Calculated properties

Within G0W0 from r2SCAN, BaSi₆ON₈ [#58] (gap: G0W0, wavelength: 589, thickness: 500) is found to have a calculated band gap by G0W0 to which the spectrum is moved of 5.66 eV.
Within G0W0 from r2SCAN, MoSi₂P₄ [#194] (gap: G0W0, wavelength: 808, thickness: 500) is found to have a calculated band gap by G0W0 to which the spectrum is moved of 1.20 eV.
BaSrPI [#166] (gap: G0W0, wavelength: 450, thickness: 500) was studied in G0W0 from r2SCAN, where its calculated band gap by G0W0 to which the spectrum is moved equals 2.49 eV.
Within G0W0 from r2SCAN, indium(III) selenide (In₂Se₃) [#9] (gap: G0W0, wavelength: 589, thickness: 500) is found to have a calculated band gap by G0W0 to which the spectrum is moved of 1.81 eV. Experimentally, In2Se3 (α) has a band gap of 1.35 eV.